Computed values

| Compound | Space group | System | measured | Theory | Result |
|---|---|---|---|---|---|
| WMo2N6 | R-3m | - | - | r²SCAN | volumetric mass density 8.94 g/cm3; decomposition energy (negative if stable) 170 meV per atom; cohesive energy 5.61 eV atom⁻¹; density of states at the Fermi energy 0.11 per eV per atom |
| F₇LaRu | P1̄ | - | - | r2SCAN+rVV10 | volumetric mass density 5.08 g/cm3; decomposition energy (negative if stable) 6 meV per atom; cohesive energy 5.00 eV atom⁻¹ |
| Fe₆Ga₆Mn | Immm | - | - | r²SCAN | volumetric mass density 7.53 g/cm3; decomposition energy (negative if stable) -11 meV per atom; cohesive energy 3.86 eV atom⁻¹; density of states at the Fermi energy 0.33 per eV per atom |
| Co₂In₂Si₃ | P3̄m1 | - | - | r²SCAN | volumetric mass density 6.32 g/cm3; cohesive energy 4.29 eV atom⁻¹; density of states at the Fermi energy 0.32 per eV per atom |
| Cr₂VW | P3̄m1 | - | - | r²SCAN | volumetric mass density 10.12 g/cm3; decomposition energy (negative if stable) 19 meV per atom; cohesive energy 4.93 eV atom⁻¹; density of states at the Fermi energy 0.40 per eV per atom |
| TiV2O4 | Fd-3m | - | - | r2SCAN+U | volumetric mass density 4.59 g/cm3; decomposition energy (negative if stable) -3 meV per atom |
| Ga5As4P | R3m | - | - | r2SCAN+rVV10 | volumetric mass density 5.13 g/cm3; decomposition energy (negative if stable) 6 meV per atom; cohesive energy 3.54 eV atom⁻¹ |
| RbFeSiO4 | Cm | - | - | r²SCAN | volumetric mass density 3.46 g/cm3; cohesive energy 5.45 eV atom⁻¹ |
| CaLaO₂ | R3̄m | - | - | r²SCAN | volumetric mass density 5.68 g/cm3; decomposition energy (negative if stable) 87 meV per atom; cohesive energy 5.98 eV atom⁻¹; density of states at the Fermi energy 0.34 per eV per atom |
| BaRh₅V₃ | P1̄ | - | - | r²SCAN | volumetric mass density 8.36 g/cm3; decomposition energy (negative if stable) 88 meV per atom; cohesive energy 5.12 eV atom⁻¹; density of states at the Fermi energy 0.64 per eV per atom |
| Ag₃LaSb₂ | P6̄m2 | - | - | r2SCAN+rVV10 | volumetric mass density 8.22 g/cm3; decomposition energy (negative if stable) 185 meV per atom; cohesive energy 3.61 eV atom⁻¹; density of states at the Fermi energy 0.21 per eV per atom |
| ClF₃Ge₂ | P2₁2₁2₁ | - | - | r²SCAN | volumetric mass density 3.30 g/cm3; cohesive energy 3.80 eV atom⁻¹ |
| GeHfIn₂Te₆ | P3̄m1 | - | - | r2SCAN+rVV10 | volumetric mass density 6.24 g/cm3; decomposition energy (negative if stable) 69 meV per atom; cohesive energy 3.56 eV atom⁻¹; density of states at the Fermi energy 0.15 per eV per atom |
| Ta6GeBi | I4/mmm | - | - | r²SCAN | volumetric mass density 14.40 g/cm3; decomposition energy (negative if stable) 68 meV per atom; cohesive energy 6.84 eV atom⁻¹; density of states at the Fermi energy 0.46 per eV per atom |
| B₃CoFe₄ | I4/mcm | - | - | GGA-PBEsol | volumetric mass density 7.77 g/cm3; decomposition energy (negative if stable) 42 meV per atom; density of states at the Fermi energy 0.89 per eV per atom |
| Ga₂O₇Ru | P2₁/c | - | - | r2SCAN+rVV10 | volumetric mass density 5.34 g/cm3; decomposition energy (negative if stable) 49 meV per atom; cohesive energy 4.68 eV atom⁻¹ |
| Al2B5 | C2/m | - | - | r²SCAN | volumetric mass density 2.88 g/cm3; decomposition energy (negative if stable) 30 meV per atom; cohesive energy 5.48 eV atom⁻¹; density of states at the Fermi energy 0.14 per eV per atom |
| BBiNi | Pnma | - | - | r2SCAN+rVV10 | volumetric mass density 9.38 g/cm3; decomposition energy (negative if stable) 326 meV per atom; cohesive energy 4.43 eV atom⁻¹; density of states at the Fermi energy 0.42 per eV per atom |
| AlBaNi₂ | Cmmm | - | - | r²SCAN | volumetric mass density 5.34 g/cm3; cohesive energy 3.94 eV atom⁻¹; density of states at the Fermi energy 0.683 per eV per atom |
| MgMnO₄Sc | C2/c | - | - | r2SCAN+U | volumetric mass density 3.92 g/cm3; decomposition energy (negative if stable) 39 meV per atom |
| CuFeIn2O5 | P-6m2 | - | - | r2SCAN+U | volumetric mass density 6.24 g/cm3; decomposition energy (negative if stable) 11 meV per atom |
| CCa₃Se | Imm2 | - | - | r²SCAN | volumetric mass density 2.58 g/cm3; decomposition energy (negative if stable) 175 meV per atom; cohesive energy 4.13 eV atom⁻¹; density of states at the Fermi energy 0.12 per eV per atom |
| TiVRu4Ge2 | R-3m | - | - | r²SCAN | volumetric mass density 9.90 g/cm3; decomposition energy (negative if stable) 1 meV per atom; cohesive energy 5.88 eV atom⁻¹; density of states at the Fermi energy 0.06 per eV per atom |
| Ca₃HfO₅ | P1̄ | spin-paired calculation | - | r²SCAN | volumetric mass density 4.90 g/cm3; cohesive energy 6.35 eV atom⁻¹ |
| ZnAl2Se4 | C2/m | - | ZnAl2Se4 (chalcopyrite type, I-4): density 4.37 g/cm³ | r²SCAN | volumetric mass density 4.83 g/cm3; decomposition energy (negative if stable) 169 meV per atom; cohesive energy 3.50 eV atom⁻¹ |
| Si₅Sn | P1̄ | - | - | r²SCAN | volumetric mass density 3.23 g/cm3; decomposition energy (negative if stable) 64 meV per atom; cohesive energy 4.37 eV atom⁻¹ |
| TlSbTe2 | R-3m | - | - | r2SCAN+rVV10 | volumetric mass density 7.29 g/cm3; decomposition energy (negative if stable) 43 meV per atom; cohesive energy 2.74 eV atom⁻¹; density of states at the Fermi energy 0.08 per eV per atom |
| t-lithium manganese(III) oxide | - | - | LiMnO2 (orthorhombic, Pmmn): density 4.2 g/cm³ | r2SCAN+U | volumetric mass density 4.22 g/cm3 |
| CuHfO₅Sn | P2₁/c | - | - | r2SCAN+rVV10 | volumetric mass density 8.20 g/cm3; decomposition energy (negative if stable) 64 meV per atom; cohesive energy 5.88 eV atom⁻¹ |
| Al₂GaMoTe₆ | P1 | - | - | r2SCAN+rVV10 | volumetric mass density 5.50 g/cm3; decomposition energy (negative if stable) 43 meV per atom; cohesive energy 3.55 eV atom⁻¹ |
| tungsten dioxide | P4₂/mnm | - | WO2 (monoclinic, P21/c): density 10.82 g/cm³ (X-ray density) | r2SCAN+U | volumetric mass density 10.23 g/cm3; decomposition energy (negative if stable) -7 meV per atom; density of states at the Fermi energy 0.05 per eV per atom |
| LaSc₃Si₃ | R3c | - | - | r²SCAN | volumetric mass density 3.87 g/cm3; decomposition energy (negative if stable) 144 meV per atom; cohesive energy 4.98 eV atom⁻¹; density of states at the Fermi energy 0.07 per eV per atom |